Computed values

When tetragonal ordered In<sub>0.5</sub>Sc<sub>0.25</sub>Al<sub>0.25</sub>N (I-42m, no. 121) is calculated with PET-MAD-S 1.6 (machine-learned potential), the E<sub>form</sub> is -0.9 eV/atom. When δ-NbN is calculated with DFT-PBE, the ρ<sub>calc</sub> is 8.233 g/cm^3, the average distance from each atom to its closest neighbor is 2.209 Å, the unit-cell edge length a is 4.418 Å and the Nb-site bond length averaged over the 6 nearest neighbours is 2.209 Å. Experimentally, it has a density of 8.4 g/cm³ (NaCl type) and a = 4.394 Å (NaCl type, 298 K).